Computed values

r2SCAN+rVV10 predicts that a bilayer of WSSe (S-W-Se from the bottom) sliding from AbA BaB to AbA CbC stacking (stacking notation starts at the bottom, capitals mark anions) has an a (constrained to the monolayer lattice constant aML) of 3.237 Å.
r2SCAN+rVV10 gives arsenic-substituted AlN in the wurtzite structure at an anion-site concentration of 8.33% (Al48N44As4 supercell, zero stress) (remark: not checked against measurements) a lattice parameter a of 3.176 Å and a c-axis lattice constant of 5.083 Å.
r2SCAN ΔSCF on r2SCAN+rVV10 geometries gives a surface Si atom (bonded to 4 Ni and Si, and to C of the adsorbate; 0.2 Å above the adsorbate-free surface's top heavy atom) beside reacted CH2F2 (split into CH2F (on Si) and F (on Si)) on clean (010) face of orthorhombic NiSi (Pnma, shortest axis b) (0.89 nm⁻² coverage) (remark: its lab check passed, but had no case like this; the thin slab distorts; the surface is metastable, as it has a lower form; other products may be lower) an EB(Si 2p3/2) (EF = 0, calibrated to one experimental line) of 99.17 eV, a binding energy offset of the silicon 2p3/2 photoemission peak from the substrate's own peak of -0.40 eV, an initial-state component of the Si 2p3/2 binding energy shift with respect to the substrate line of -0.51 eV and a Si 2p3/2 core-level shift from the substrate line (final-state part only) of 0.11 eV.
DFT (LDA) predicts that polar orthorhombic (Pca21) ZrO2 with Y on 6.25% of the cation sites and compensating vacancies on 1.56% of the O sites ((111) film at -1% biaxial strain, one quasi-random Zr30Y2O63 cell, uniform polarization reversal with oxygen crossing the cation planes, through Pbcm) (remark: not checked against measurements) has a transition-state energy for polarization switching, relative to the initial polar state of 129.8 meV per formula unit, an energy of the polarization-reversed state with respect to the starting state, for a fixed dopant arrangement of 4.8 meV per formula unit and a spontaneous polarization Ps (half the switched charge along c) of 66.2 μC/cm².
ωB97M-V/SMD//B3LYP-D4 gives the aqueous cleavage of the Si-N bond of Si(NHSiH3)3-NH2 (a cluster model of silicon nitride) by water (helped by NH4⁺) (3 additional explicit H₂O, etchant at 1 mol L⁻¹, associative reaction path) (remark: this method missed its lab check) an electronic energy of the reactant complex relative to the isolated reactants of -38.8 kJ/mol, an adduct-intermediate electronic energy measured from the reactants at infinite separation of -76.8 kJ/mol, a ΔE(TS2, Si–N cleavage) relative to separated reactants of -65.0 kJ/mol and an electronic energy ΔE of the product complex referenced to the free reactants of -91.3 kJ/mol.
DFT-r2SCAN predicts that the O_i–Ge_Zr pair in monoclinic O2Zr (charge 0, on the O site with 4 Zr at 2.15 to 2.27 Å, atom: Zr with 8 O at 2.03 to 2.66 Å, 2.7 Å from the defect) has a ground-state q_Bader(Zr) of 2.66 e and a change in Zr Bader charge relative to the perfect crystal of -0.01 e.
rev-vdW-DF2//r2SCAN+rVV10 gives the reaction MoF6 → MoF6* (between the inhibitors) at a full inhibitor layer of aniline (bound by aniline → C6H6N* + ½ H2; 4.5 per nm²) on bare TiN(100) surface (supercell area of 1.78 nm²) (remark: not checked against measurements) a reaction energy with the products still adsorbed, referenced to the separated reactants of -1.15 eV.
r2SCAN+rVV10//rev-vdW-DF2 predicts that the (20-21) surface of hexagonal Si2V (space group P6_222, No. 180) (outer planes as cut: VSi2/VSi2/Si/VSi at depths of 0.0/0.6/1.2/1.3 Å) (remark: not checked against measurements) has a surface energy σ of 2.71 J m⁻².
HSE06 on r2SCAN+rVV10 geometries predicts that polar Pca2₁ Hf0.5Zr0.5O2 containing Fe on 12.5% of cation sites together with compensating O-site vacancies on 3.12% of O sites (stress-free, one Hf14Zr14Fe4O62 SQS, homogeneous ferroelectric reversal along the tetragonal-mediated path) has a theoretical band gap (at the transition state) of 3.74 eV.
optB88-vdW//rev-vdW-DF2 gives H atom adsorbed on Ir(111) at a CH2CHCH2 precoverage of 2.9 nm⁻² (A = 1.03 nm²) (remark: the same calculation in rev-vdW-DF2 missed its lab check on clean surfaces) a ΔE_form, H2(g) reference of -0.47 eV and a change in E_ads with respect to the pristine surface (positive = less strongly bound) of 0.00 eV.
rev-vdW-DF2//r2SCAN+rVV10 predicts that the reaction TiCl4 → TiCl3* + Cl* on OH-terminated disordered RuO2 layer on Ru(0001) at 3.8 OH/nm², modelling native ruthenium oxide (supercell area of 1.57 nm²) (remark: r2SCAN+rVV10 missed its lab check on barriers; a lower path may exist; a structure isn't fully relaxed; its electronic state is in doubt; one patch of a glass that a learned potential made; the reference surface relaxed to a lower form) has a transition-state energy relative to the adsorbed state of 0.90 eV and an ETS relative to the separated reactants of -1.11 eV.
PBEsol on HSE06 geometries gives the O_i–S_Si pair in Si (charge +1, spin 1/2, about C1 symmetry, nucleus: Si with 3 Si at 2.31 to 2.32 Å, with the most spin) a Voronoi spin population of the atom of 0.313 electrons.
DFT (LDA) predicts that monoclinic P21/c HfO2 with 6.25% cation-site Gd doping and 1.56% of O sites vacant for charge compensation (in-plane cell vectors of the polar phase's (001) plane scaled by -1% biaxial strain, own orientation of lowest energy, one special quasi-random Hf30Gd2O63 cell) (remark: not checked against measurements) has a pseudocubic short-axis length of 4.946 Å, an intermediate pseudocubic lattice parameter of 5.147 Å and a max(apc, bpc, cpc) of 5.284 Å.
r2SCAN+rVV10//rev-vdW-DF2 gives the dissociation of adsorbed SiH4 into adsorbed SiH3 and H on Mo(110) (remark: the same calculation in rev-vdW-DF2 missed its lab check; it probably has a faster way to split; no saddle was found on the path) an activation energy along the proposed path, from the adsorbed reactant of 0.00 eV and a highest energy on the proposed pathway, relative to the vapor-phase reactant of -2.78 eV.
DFT-r2SCAN gives the point defect Sb_Si in low quartz (O2Si) (charge -1, atom: O with 1 Si at 1.58 Å and 1 Sb at 2.08 Å, 2.1 Å from the defect) a ground-state q_Bader(O) of -1.50 e and a change in O Bader charge relative to the perfect crystal of 0.12 e.
r2SCAN+rVV10 gives a freestanding polar orthorhombic (Pmn2_1) HfO2 (110) slab with 4 cation layers (indices in the a, b, c = 3.4, 5.1, 3.8 Å setting, adsorbate-free) (remark: not checked against measurements) a distance between cation planes 1 and 2, counting inward from the surface (average of top and bottom faces) of 2.804 Å and a distance between cation planes 2 and 3, counting inward from the surface (average of top and bottom faces) of 2.845 Å.